Simulation summary

orthorhombic NbCo5 (Cmmm), ferromagnetic by AM05 -> magnetization M 0.73 μB/atom
orthorhombic Mn2PtAl3 (Pmmm), 90° magnetic spiral by HSE -> magnetization M 0.00 μB/atom
Fe2Al (P-3m1) by rMGGAC -> magnetization M 1.65 μB/atom
hexagonal V2MoSe6 (P-6m2), ε_[11-20] = -1%, uniaxial by HSE -> magnetization M 0.22 μB/atom
orthorhombic CoC4N2H4I2 (Cmmm) by rev-vdW-DF2 -> magnetization M 0.08 μB/atom
monoclinic BiCrBr6 (C2) by HSE -> magnetization M 0.38 μB/atom
monoclinic VTaSe4 (P2/c) by HISS -> magnetization M 0.33 μB/atom
rhombohedral BaNiTe2O8 (R-3), UUD spin structure by LDA+U -> magnetization M 0.06 μB/atom
tetragonal CoPt2Pd2 (I4/mmm) by GGA-PBEsol -> magnetization M 0.60 μB/atom
CuAl2-type iron distannide by r²SCAN -> magnetization M 0.60 μB/atom
tetragonal Gd2MoO2 (I4/mmm), ε_[001] = +2%, uniaxial by HSE -> magnetization M 3.61 μB/atom
rhombohedral RaMoF6 (R-3m) by GGA-PBEsol -> magnetization M 0.25 μB/atom